First-principles data

trigonal Co5Pd4Ni (space group #156)
functional: WC
remark: doubtful: it includes the strain energy of another functional's geometry
formation energy: 0.09 eV atom⁻¹

rhombohedral Sc2Te3 (space group #167)
functional: DFT-HSE06
formation energy: -1.43 eV atom⁻¹

orthorhombic TiVO4 (space group #20)
functional: r²SCAN+D3(BJ)
remark: doubtful: it includes the strain energy of another functional's geometry
formation energy: -2.95 eV atom⁻¹

La2Ir2Al2Ga (space group C2/m)
functional: DFT-PBEsol
formation energy: -0.75 eV atom⁻¹